* Ir(MeCp)(cod) adsorbed on Ir(111) precovered with 5.6 CO per nm², 1.61 nm² cell, cod: 1,5-cyclooctadiene: rev-vdW-DF2 shortest interfacial C–Ir bond, adsorbate C to surface Ir 2.31 Å, maximum Ir-C bond length within the adsorbate 2.43 Å, longest intra-adsorbate C-C bond length 1.54 Å